Computed values

| Compound | Space group | System | Functional | Remark | Result |
|---|---|---|---|---|---|
| cubic Mo (molybdenum) | Im-3m | self-supporting film (orientation (100), thickness 1.1 nm), 7 atomic layers thick, top surface covered by an ordered chlorine overlayer at 10.1 atoms nm⁻², T = 300 K, current ∥ [011] | r²SCAN | not checked against measurements; its moments are unsure; the adsorbed atoms are so close that they probably repel and overlap; a lower magnetic state may have been missed | Sharvin conductance per unit width with E_F shifted by -0.2 eV 12.0 G₀/nm; Sharvin conductance per unit width with E_F shifted by -0.1 eV 11.8 G₀/nm; Sharvin conductance per unit width with E_F shifted by +0.1 eV 12.0 G₀/nm; Sharvin conductance per unit width with E_F shifted by +0.2 eV 12.4 G₀/nm |
| non-crystalline In–Ga–Zn oxide with [In]:[Ga]:[Zn] = 1:3:6 | - | Zn atom (bonded to 4 O; 2.59 Å from the defect) at interstitial H (charge -1; as a hydroxyl; nearest metals Ga at 2.4 Å, Zn at 2.5 Å, Zn at 2.6 Å, Zn at 2.7 Å and Ga at 2.9 Å) | HSE06 on r2SCAN geometries | such values missed their lab check; a learned potential made the glass; metals trap two of the electrons, and in HSE06 such forms are almost never as stable as charge +1; includes a lasting rearrangement of the glass | ⁶⁷Zn quadrupolar coupling constant C_Q 17.9 MHz |
| thermal ALD of iridium on Ir(111) by successive exposures to Ir(N,N'-dimethylacetamidinate)(CO)2, O3 and H2 | - | doses: 10 Pa for 2 s then 100 Pa for 10 s then 100 Pa for 10 s, with 5 s purges, Me-amd: N,N'-dimethylacetamidinate | a mean-field microkinetic model on optB88-vdW//rev-vdW-DF2 (worse than guessing on published processes) | this model missed its lab check; the model has no sink for the precursor's carbon, so any that stays limits growth; self-limited growth, with solid C favoured | net growth per cycle (GPC) of Ir at 100 °C 0.19 atoms/nm² |
| CH2CHC(O)CHC adsorbed on the Ru(0001) surface | - | - | rev-vdW-DF2 | this method missed its lab check | formation energy referenced to gas-phase CH4, H2O and H2 4.05 eV |
| hydroxylated α-cristobalite SiO2(101) with 4.9 single silanols per nm² | - | reaction O-Hf(C5H5)(NMe2)(OH)* + H2O → O-Hf(C5H5)(OH)2* + HNMe2 (co-reactant's ligand exchange; following O-H* + HfCp(NMe2)3 → O-Hf(C5H5)(NMe2)2* + HNMe2 and then O-Hf(C5H5)(NMe2)2* + H2O → O-Hf(C5H5)(NMe2)(OH)* + HNMe2; the grafted Hf is bonded to one O of the surface), 1.63 nm² surface cell | transition-state theory on r2SCAN+rVV10 | this method missed its lab check on barriers | log10 of the reaction rate per free site in s⁻¹ from the gas at 1 Torr and 300 °C 4.7; log10 of the reaction rate per free site in s⁻¹ from the gas at 1 Torr and 400 °C 4.1; base-10 logarithm of the rate constant (s⁻¹) at 100 °C, with the adsorbed state as the initial state 8.8; base-10 logarithm of the rate constant (s⁻¹) at 200 °C, with the adsorbed state as the initial state 9.3; base-10 logarithm of the rate constant (s⁻¹) at 300 °C, with the adsorbed state as the initial state 9.7; base-10 logarithm of the rate constant (s⁻¹) at 400 °C, with the adsorbed state as the initial state 9.9 |
| reaction CNH2* → NH2* + C* on Ni/Si-terminated NiSi(010) (axes b < a < c) | - | - | optB88-vdW//rev-vdW-DF2 | the same calculation in rev-vdW-DF2 missed its lab check | barrier height from the adsorbed reactant to the transition state 0.94 eV |
| the gas-phase dissociation RhI3 → RhI2 + I | - | - | PBE0-D3(BJ)//ωB97X-D3(BJ) | not checked against measurements; includes a large, rough spin-orbit shift; a ground state's spin is unsure | bond dissociation energy (BDE) at 0 K 1.55 eV |
| AlN(0001) fully covered by NH2 and NH3 in a 3:1 ratio, one per top Al site | - | reaction Ru(dmbd)(CO)3 → Ru(dmbd)(CO)2* + CO (Ru(dmbd)(CO)3 = tricarbonyl(2,3-dimethylbutadiene)ruthenium), 1.00 nm² supercell | rev-vdW-DF2//r2SCAN+rVV10 | r2SCAN+rVV10 missed its lab check on barriers; a lower path may exist; the polar slab has an unscreened field; the saddle may be that of another motion | reaction barrier from the adsorbed state 1.85 eV; transition-state energy referenced to the reactants at infinite separation 1.29 eV |
| rs-AlN with 4.17 cation% Ca and 4.17 cation% Zr | - | relaxed lattice parameters and positions (zero stress), one Al44Ca2Zr2N48 SQS, no configurational averaging | r2SCAN+rVV10 | not checked against measurements | a-axis length 4.108 Å |
| Re(0001) with 5.7 Cl per nm² on its terrace | - | etch step *ReCl4 + *Cl → ReCl5(g) (the Re is an adatom, and takes Cl from the terrace), 1.05 nm² cell | RPBE//r2SCAN+rVV10 | not checked against measurements; the open-shell product is less sure | energy change of reaction through to fully separated products 1.60 eV |
| otherwise H-terminated 4H-SiC(000-1) | - | reaction C2H5* → H* + C2H4(g) (β-hydride elimination; the group's β H atom goes to the C atom that bore the alkyl) at two neighbouring top atoms (C-C2H5 and C-H), 0.98 nm² surface cell | rev-vdW-DF2//r2SCAN+rVV10 | not checked against measurements | net reaction energy to the desorbed, separated products 0.86 eV; reaction energy to the adsorbed products, before desorption 0.70 eV; product desorption energy 0.16 eV |
| zinc and zirconium co-doped zinc blende AlN, 4.17 at.% Zn and 4.17 at.% Zr on the cation sublattice | - | relaxed lattice parameters and positions (zero stress), one Al44Zn2Zr2N48 SQS, no configurational averaging | HSE06 on r2SCAN+rVV10 geometries | not checked against measurements | VBM relative to wurtzite, aligned at the anions 0.63 eV; CBM relative to wurtzite CBM (aligned at the anions) -1.03 eV |
| single Ru adatom on the Cu_0.75Ga_0.25 top layer of Cu(100) | - | - | transition-state theory on PBEsol with r2SCAN+rVV10's prefactor | not checked against measurements; the added element's arrangement is assumed | hopping rate per path in the easiest direction at 25 °C 0.00027 s⁻¹; hopping rate per path in the easiest direction at 100 °C 0.47 s⁻¹; hopping rate per path in the easiest direction at 250 °C 2300 s⁻¹; hopping rate per path in the easiest direction at 400 °C 260000 s⁻¹ |
| a-InGaZnO4 obtained at a quenching rate of 3 K ps⁻¹ | - | In atom (neighbours O at 2.07, 2.11, 2.12, 2.16 and 2.19 Å; nearest metal Zn at 2.97 Å; 4.34 Å from the defect) at an O vacancy (charge +1; the missing O was bonded to 1 In, 1 Ga and 2 Zn; nearest metals Ga at 1.6 Å, In at 2.1 Å, Zn at 2.5 Å, Zn at 2.5 Å and Zn at 3.7 Å) | LAK on r2SCAN geometries | a learned potential made the glass; this form is never the stable one in HSE06 | N_s↑ − N_s↓ in the atom's PAW sphere 0.003 electrons; n_p↑ − n_p↓ within the atomic PAW sphere 0.002 electrons; d-orbital spin population in the atom's PAW sphere 0.001 electrons |
| OH-terminated amorphous Al2O3 (7.2 OH nm⁻²) | - | reaction C10H23OSi* + H* → C10H24OSi at a full inhibitor layer of (dimethylamino)dimethyl(octyl)silane (bound by SiMe2(nOct)(NMe2) + H* → SiC10H23* + C2H7N; 2.7 per nm²), 1.11 nm² supercell | ωB97M-V//r2SCAN+rVV10 | r2SCAN+rVV10 missed its lab check on layers' densities and losses; one patch of a glass that a learned potential made; the slab has a lower form | reaction energy to the adsorbed products 0.27 eV; ΔE_r (gaseous product desorbed) 2.17 eV; by-product desorption energy 1.90 eV |
| dissociative electron attachment to gas-phase MoH2F4 yielding H⁻ and MoHF4 | - | - | B2GP-PLYP-D3(BJ)//ωB97X-D3(BJ) | not checked against measurements | thermochemical reaction threshold ΔE(0 K) 0.99 eV |
| Al7BN8 | Cm | vanadium (V, which isn't a vacancy) on Al's site, an ordered alloy, on the 4b site with 4 N neighbours at a mean 1.90 Å | HSE | this method missed its lab check | highest stable defect charge state 2 e |
| MoCl3(NH2)⁻ + Cl dissociation channel of electron attachment to an isolated MoCl4(NH2) molecule | - | - | CCSD(T)//ωB97X-D3(BJ) | not checked against measurements; some of this molecule's thresholds have a large triples correction | thermochemical reaction threshold ΔE(0 K) 0.06 eV |
| non-crystalline In–Ga–Zn oxide with [In]:[Ga]:[Zn] = 1:3:2 | - | Zn atom (bonded to 4 O; 2.55 Å from the defect) at interstitial H (charge +1; as a hydroxyl; nearest metals Zn at 2.4 Å, Zn at 2.5 Å, In at 2.6 Å, Ga at 2.6 Å and In at 2.7 Å) | r²SCAN | not checked against measurements; a learned potential made the glass; without the cell's charged background, about 0.2 eV higher per unit of positive charge; with the core hole its sign may differ | initial-state Zn 1s binding energy relative to the average for zinc in the defect-free film -0.11 eV; Zn 1s binding energy shift in the initial-state approximation, relative to the same atom without the defect 0.12 eV |
| Ni single atom + 2 V_S2 (adjacent columns) in free-standing 1H-WS2 monolayer | - | - | HSE06+rVV10 on r2SCAN+rVV10 geometries | not checked against measurements | permeation barrier across the sheet, referenced to the landing site 2.22 eV |
| N–Ne pair (neutral atoms, isolated) | - | lowest state identified, spin-unrestricted SCF | scalar-relativistic MP2 | unlike r2SCAN's | net number of unpaired electrons at 0.7 Å 3 |
| HfSiO4 in non-crystalline form | - | reaction Hf-O + H2 → Hf-H + H-O of one molecule with one Hf-O bond, one typical site: 2.07 Å bond, attacked Hf with 6 O neighbors, leaving O with 1 Si and 2 Hf neighbors, angles to the bond 100° and 141° | r2SCAN+rVV10 | barely checked against measurements; a learned potential made the glass; probably about 0.2 eV too low, to judge by coupled cluster on molecules; the search is unsure in glasses with a metal; the attacked bond doesn't fully break | transition state energy E_TS (referenced to the free gas and pristine glass) 1.86 eV; E_act with respect to the molecule's most favorable state next to the bond 1.70 eV |
| bulk crystalline CuCl2 | C2/m | etch reaction CuCl2(s) + pyridine(g) → CuCl2(py)(g) (py = pyridine) | rev-vdW-DF2//r2SCAN+rVV10 | only r2SCAN+rVV10 has a lab check's verdict | overall reaction energy, normalised to the number of atoms removed 0.35 eV |
| orthorhombic TiSi2 (titanium disilicide) | Fddd | C54 structure, axes b < a < c, in biaxial tension in (001), equal strains in the plane, free along its normal | r²SCAN | - | small-strain biaxial modulus 346 GPa |
| the gas-phase dissociative electron attachment e⁻ + Hf(vinyl)(OMe)3 → Hf(OMe)3⁻ + C2H3 | - | - | PBE0-D3(BJ)//ωB97X-D3(BJ) | not checked against measurements | thermochemical reaction threshold ΔE(0 K) 3.33 eV |
| gaseous PPhCl2 | - | name: dichloro(phenyl)phosphine | ωB97M-V//ωB97X-D3(BJ) | - | contribution of phosphorus 3p atomic orbitals to the molecular orbital that loses an electron on vertical ionization 38 %; contribution of chlorine 3p atomic orbitals to the molecular orbital that loses an electron on vertical ionization 35 %; contribution of phosphorus 3s atomic orbitals to the molecular orbital that loses an electron on vertical ionization 14 %; contribution of carbon 2p atomic orbitals to the molecular orbital that loses an electron on vertical ionization 10 %; RMS radius of the vertically ionized orbital 1.9 Å |
| a free-standing (110) film of 6 cation layers cut from tetragonal (P42/nmc) HfO2 | - | indexed on a 3.6 × 3.6 × 5.2 Å cell, with 2 NH3 taken up on each face per 26 Å² cell | r2SCAN+rVV10 | not checked against measurements; the film left that phase as it relaxed, and what it became depends on the search; the phase may yet survive in DFT | bulk-referenced out-of-plane strain between cation planes 1 and 2 (labeled from the surface, two-face average) 4.1 %; bulk-referenced out-of-plane strain between cation planes 2 and 3 (labeled from the surface, two-face average) 4.6 %; bulk-referenced out-of-plane strain between cation planes 3 and 4 (labeled from the surface, two-face average) 4.4 % |
| zircon (ZrSiO4) | - | Si-site vacancy, charge -1, spin 1/2, about C1 symmetry, nucleus: Si with 4 O at 1.62 to 1.63 Å, 2.94 Å from the atom with the most spin | r2SCAN on HSE06 geometries | the state is in doubt; the isotropic part lacks core polarization | ²⁹Si isotropic hyperfine coupling constant -0.14 MHz; anisotropic part b of the silicon-29 hyperfine interaction (where A∥ = a + 2b) -0.48 MHz |
| α-MgPd3 | I4/mmm | at the r2SCAN equilibrium geometry | r²SCAN | - | Sharvin conductance per unit area through the (001) plane 0.398 ×10¹⁵ S/m²; Sharvin conductance per unit area through the (100) plane 0.627 ×10¹⁵ S/m²; Sharvin conductance per unit area through the (110) plane 0.635 ×10¹⁵ S/m²; Sharvin conductance per unit area through the (101) plane 0.620 ×10¹⁵ S/m²; Sharvin conductance per unit area through the (111) plane 0.630 ×10¹⁵ S/m² |
| organosilicate glass (SiCOH) with CH3/Si = 2/3 (Si27C18O45H54 model) | - | reaction Si-CH3 + H2 → Si-H + CH4 of one molecule with one Si-CH3 bond, attack on Si bonded to 3 O and 1 C, cleaving one 1.84 Å bond to C that carries 3 H and 1 Si, at 107°, 112° and 113° to that bond, site chosen for low product energy | PBE0-D3(BJ) on r2SCAN+rVV10 geometries | barely checked against measurements; the glass is a bond-switching model; other bonds change too; probably about 0.2 eV too low, to judge by coupled cluster on molecules | transition state energy E_TS (referenced to the free gas and pristine glass) 3.00 eV; E_act with respect to the molecule's most favorable state next to the bond 3.02 eV |
| cleavage of bromine from surface-bound SiBrCl2, with SiCl2 and Br both staying adsorbed, on tetragonal MoSi2(112) terminated by silicon | - | - | RPBE//rev-vdW-DF2 | not checked against measurements | reaction energy E_rxn, non-interacting separate adsorbates -0.19 eV |
| WCl5 adsorbed on bare TiN(100) | - | coverage 0.86 per nm², intact | vdW-DF2 | - | closest bonding distance of adsorbate W to surface N 2.18 Å |